Computed values

| Compound | Method | Remark | Substitution energy of Pt for Cu relative to bulk Pt and bulk Cu [eV] | Segregation energy relative to the equivalent site 3.7 Å below the surface (negative if this site is favored) [eV] |
|---|---|---|---|---|
| (110) face of copper with one platinum atom incorporated substitutionally in its first atomic layer | BEEF-vdW on rescaled rev-vdW-DF2 geometries | the same calculation in rev-vdW-DF2 missed its lab check on pure metals | -0.29 | 0.31 |